First-principles data

* α-quartz SiO2 (P3221), C on Si's site, charge -1, spin 1/2, about C1 symmetry, nucleus: O with 1 C at 1.36 Å and 1 Si at 1.63 Å, 1.36 Å from the atom with the most spin, the higher in isotropic coupling's size of 2 such: r2SCAN on HSE06 geometries (remark: this charge is never the stable one; in a test radical the isotropic part was over 25% off the all-electron value) ¹⁷O A_iso -13.4 MHz, ¹⁷O anisotropic hfi parameter (A∥ − a)/2 -17.0 MHz
* clean (001) surface of C54-TiSi2, reaction HfCl4 → HfCl3* + Cl* at a full inhibitor layer of 3-hexyne (bound by hexyne → C6H9* + H*; 2.6 per nm²), 10 Pa gas pressure, 1.57 nm² cell: transition-state theory on optB88-vdW//r2SCAN+rVV10 (remark: not checked against measurements; an unconfirmed saddle; other bonds change too; the slab has a lower form; with estimated vibrations) Arrhenius parameter Ea for the rate constant from the adsorbed state at 250 °C 1.37 eV, log10(k/s⁻¹) from the adsorbed state at 250 °C -1.3, common logarithm of the rate coefficient for the reverse process (per second) at 250 °C 11.5, log10 of the gross forward rate per site in s⁻¹ at 250 °C, not corrected for the reverse reaction -9.5
* PH* → H* + P* on Rh(211): harmonic transition-state theory on rev-vdW-DF2 (remark: this method missed its lab check on barriers) log10 of the forward rate constant in s⁻¹ at 200 °C 11.8, log10 of the forward rate constant in s⁻¹ at 300 °C 12.0, log10 of the forward rate constant in s⁻¹ at 400 °C 12.2, log10 of the reverse reaction rate per site in s⁻¹ at unit coverages and 300 °C 6.6
* amorphous indium gallium oxide with an atomic In:Ga ratio of 3:1, Ga atom (bonded to 4 O at 1.80 to 1.92 Å) (the higher in coupling of 2 such), melt-quench model no. 3, without defects: HSE06 on r2SCAN geometries (remark: such values missed their lab check; a learned potential made the glass) nuclear quadrupole coupling constant C_Q of ⁷¹Ga 21.8 MHz
* the gas-phase dissociative electron attachment e⁻ + HfCl3(NEt2) → HfCl3⁻ + NEt2: B2GP-PLYP-D3(BJ)//ωB97X-D3(BJ) (remark: not checked against measurements) 0 K thermochemical limit for the reaction 3.04 eV
* N at the Σ3 (111)[1-10] symmetric tilt grain boundary in bcc Mo, one solute atom per 0.69 nm²: r²SCAN (remark: this method missed its lab check) solute trapping energy at the most stable trap site relative to an interstitial site in bulk Mo, negative if trapped -2.46 eV
* S at the Ir Σ3 (112)[1-10] symmetric tilt GB (fcc), one impurity atom per 0.72 nm²: PBEsol (remark: only its sign in r2SCAN was checked against measurements) ΔW_sep per solute atom (Rice-Wang), as-cleaved solute site, negative for embrittlement -2.20 eV
* two-atom system of uncharged Zn and Pb in free space, lowest state identified, atoms colliding head-on, vs. initial relative kinetic energy: scalar-relativistic PBE0 (remark: not checked against measurements) minimum internuclear distance at a collision energy of 300 eV 0.921 Å, minimum internuclear distance at a collision energy of 1000 eV 0.678 Å, minimum internuclear distance at a collision energy of 3000 eV 0.4994 Å
* amorphous phase of In-Ga-Zn-O with 2:2:1 cation stoichiometry, In atom (bonded to 5 O at 2.04 to 2.33 Å), melt-quench model no. 6, without defects: LAK on r2SCAN geometries (remark: such values missed their lab check, which had only other elements; a learned potential made the glass) QCC C_Q for In-115 -229 MHz
* ZrO2:Ce (Pca2₁, Ce on 6.25% of cation sites), ε = 0% (biaxial), (001) film, Zr30Ce2O64 SQS supercell, uniform P reversal along the tetragonal-mediated path: r²SCAN (remark: the same calculation in r2SCAN+rVV10 missed its lab check; real films switch at far lower fields) intrinsic Ec from the steepest slope of the path (forward) 8.4 MV/cm, intrinsic Ec from the steepest slope of the path (backward) 8.1 MV/cm
* TaRhTe4 (Pmn21), r2SCAN structure, axes a < b < c: HSE06 + Boltzmann transport with a constant relaxation time (remark: the same calculation in r2SCAN missed its lab check on Hall coefficients for a constant mean free path; without dispersion, so weakly bound layers or chains may lie too far apart; its Fermi surface is small, so slight doping could change this greatly; this method found a gap on its coarse mesh, which may be false; so anisotropic that a polycrystal's value can lie far from the mean) low-field Hall coefficient R0 for H ∥ a at T = 295 K 701 ×10⁻¹⁰ m³/C, low-field ordinary Hall constant at 295 K for a field applied along the b direction (positive if hole-like) 385 ×10⁻¹⁰ m³/C, ordinary part of the weak-field Hall coefficient at 295 K for H//c (RH < 0 if electron-like) 43.0 ×10⁻¹⁰ m³/C, direction-averaged ordinary low-field Hall coefficient RH at 295 K (negative for electrons) 376 ×10⁻¹⁰ m³/C
* Hf-substituted perovskite SrTiO3 (1 Hf on Ti sites per 4 formula units), P1 film in (110) orientation, strained +2% along both in-plane directions, a ≤ b in the pseudocubic basis: r2SCAN+rVV10 (remark: not checked against measurements; for one orientation of the dopants; omits the quantum motion that keeps real SrTiO3 non-polar; includes local shifts around the defects) mean Ti polar displacement along the a axis 0.063 Å, avg. Ti polar shift ∥ b 0.059 Å, mean Ti polar displacement ⟨uc⟩ 0.100 Å
* gas-phase addition of H2 to OsO4 to form OsO2(OH)2: transition-state theory with Eckart tunneling on CCSD(T)//ωB97X-D3(BJ) (remark: not checked against measurements; may be far slower at low pressure; its basis overbinds saddles with such heavy atoms, so the barrier is probably too low) log10 of the high-pressure-limit rate constant (cm³ molecule⁻¹ s⁻¹) at 100 °C -26.4, log10 of the high-pressure-limit rate constant (cm³ molecule⁻¹ s⁻¹) at 200 °C -23.4, log10 of the high-pressure-limit rate constant (cm³ molecule⁻¹ s⁻¹) at 300 °C -21.4, log10 of the high-pressure-limit rate constant (cm³ molecule⁻¹ s⁻¹) at 400 °C -19.9
* PdBi (P63/mmc): r²SCAN cell parameter a 4.2661 Å, cell parameter along the c axis 5.7438 Å; vs expt.: a = 4.23, c = 5.69 Å (sobolevskite)
* a shorted capacitor of tetragonal (P4mm) PbTiO3 (001) between Rh-ended RhAl(001) electrodes, 17 cation planes thick, ending in PbO, CsCl-type RhAl strained to fit the film, abrupt single-domain model: r2SCAN+rVV10 (remark: not checked against measurements; the electrode is strained by up to 7.8%) normal component of the electric field within the film (negative if directed against the polarisation) -0.8 MV/cm
* Ru(CO)2(ads) → Ru(CO)(ads) + CO(ads) on Ru(10-11): harmonic transition-state theory on RPBE//rev-vdW-DF2 log10 of the forward rate constant in s⁻¹ at 200 °C 10.6, log10 of the forward rate constant in s⁻¹ at 300 °C 11.1, log10 of the forward rate constant in s⁻¹ at 400 °C 11.5, log10 of the reverse reaction rate per site in s⁻¹ at unit coverages and 300 °C 8.8
* (0001)-oriented wurtzite AlN between short-circuited (110)-oriented NiSi2 electrodes, 8 cation planes thick, fluorite-type NiSi2 strained to fit the film, abrupt single-domain model, planes counted from the interface that the polarization points away from: r2SCAN+rVV10 (remark: not checked against measurements; an electrode reconstructed) out-of-plane polar offset Δz(cation–anion) at cation plane 1 0.58 Å, out-of-plane polar offset Δz(cation–anion) at cation plane 2 0.60 Å, out-of-plane polar offset Δz(cation–anion) at cation plane 3 0.60 Å, out-of-plane polar offset Δz(cation–anion) at cation plane 4 0.60 Å, out-of-plane polar offset Δz(cation–anion) at cation plane 5 0.60 Å, out-of-plane polar offset Δz(cation–anion) at cation plane 6 0.60 Å
* Pca2_1 Hf0.5Zr0.5O2 (011) slab in vacuum (8 cation layers), polar axis [001], Hf planes alternating with Zr planes, O → 2 F substitution at a coverage of 3 per 37 Å² on each surface: one-shot HSE06 on r2SCAN+rVV10 orbitals and geometries (remark: this method missed its lab check; the k-mesh can miss a band edge) ionisation energy from the bulk band edge (polarisation's positive face) 9.68 eV, ionisation potential from the bulk valence band maximum at the negatively polarised face 10.89 eV
* [In(H2O)6]^3+ + C3H4N2 <=> [In(C3H4N2)(H2O)5]^3+ + H2O (aqueous), ligand, in any protonation state: imidazole: ωB97M-V/SMD//B3LYP-D4 with no outer waters (remark: this method missed its lab check; the method's mean absolute error on like measurements is 8.1 log units) log stability constant (log₁₀ K) at 25 °C 6.7, standard Gibbs free energy of reaction at 25 °C -38.2 kJ mol⁻¹
* tetragonal strontium titanate, aluminum-on-titanium substitution, charge +1, spin 1, about C1 symmetry, nucleus: Sr with 12 O at 2.66 to 2.86 Å, 2.84 Å from the atom with the most spin: HSE06 (remark: some of the distortion may be the host's own; the isotropic part lacks core polarization) principal HFCC A(⁸⁷Sr), smallest in magnitude 2.81 MHz, ⁸⁷Sr A-tensor principal component (second largest in magnitude) 3.20 MHz, ⁸⁷Sr hyperfine principal component Azz (largest in magnitude) 3.40 MHz
* B2CoMo2 (Immm, No. 71), monocrystalline with (010) top facet, current flow along [100], zero surface specularity: r2SCAN + a Boltzmann size-effect model (remark: not checked against measurements; its bulk resistivity comes from a calculation that missed its lab check) electrical resistivity as a 5 nm thin film at 295 K 32.2 micro-ohm cm, electrical resistivity as a 10 nm thin film at 295 K 26.2 micro-ohm cm, electrical resistivity as a 20 nm thin film at 295 K 23.2 micro-ohm cm
* B–O bond cleavage in B(OH)2-OSi(OH)3 (a borosilicate glass cluster model) by H2PO4⁻ in aqueous solution, 1 M etchant, 3 more waters treated explicitly, associative channel, distinct from the lowest-lying path found: r2SCAN-D4/SMD//B3LYP-D4 (remark: this method missed its lab check) largest free energy barrier at 25 °C measured from the reactants or any preceding minimum 45.9 kJ mol⁻¹
* RhSi (rhodium silicide) (Pnma, No. 62), migration of the boron interstitial, highest-lying saddle-point configuration for boron migration in the [100] direction, with 2 Rh and 2 Si beside the migrating atom: r²SCAN (remark: rough, from a coarse k-mesh) relaxation volume ΔV_rel 9.8 Å3
* polar orthorhombic (Pca21) Hf0.5Zr0.5O2 with Lu on 12.5% of the cation sites and Ta on 12.5% of the cation sites, no applied stress, random alloy modelled by one Hf12Zr12Lu4Ta4O64 SQS, single-domain, axis convention: 1 the longest axis, 3 parallel to P on the fluorite-referenced branch: PBEsol (remark: not checked against measurements) piezoelectric stress coefficient e33 -1.43 C/m², piezoelectric stress coefficient e31 -1.74 C/m², piezoelectric stress coefficient e32 -1.54 C/m², piezoelectric stress coefficient e15 -0.27 C/m², piezoelectric stress coefficient e24 0.73 C/m²